DFT results

At the HSE06 level, Fe<sub>Mg</sub> in magnesium monoxide (MgO) (space group Fm-3m) (charge -1, spin 3/2, about D2h symmetry, nucleus: Mg with 6 O at 2.01 to 2.11 Å, 4.23 Å from the atom with the most spin, mean of 2 alike) shows a magnesium-25 quadrupole coupling constant eQV_zz/h of -4.77 MHz, an EFG asymmetry (V<sub>xx</sub> − V<sub>yy</sub>)/V<sub>zz</sub> of 0.04, a spin density integrated over the atom's Voronoi cell of 0.003 electrons, an atomic s spin population ρ<sub>s</sub> (PAW sphere) of 0.001 electrons and a N<sub>p</sub>↑ − N<sub>p</sub>↓ in the atom's PAW sphere of 0.001 electrons.